fluorinated monoclinic HfO2(-111), with 18.3 F per nm², after adding 3.1 HF per nm², one impact of a neutral 25 eV Ar atom, incident along the normal, on a line that passes 1.60 Å from F 2.5 Å below the top and 0.76 Å from F 3.6 Å below the top, slab at 0 K; r2SCAN molecular dynamics (remark: not checked against measurements; one trajectory, not a mean); exit angle of the reflected Ar (from the normal): 21 degrees; scattering angle of the reflected Ar (from its incident direction): 159 degrees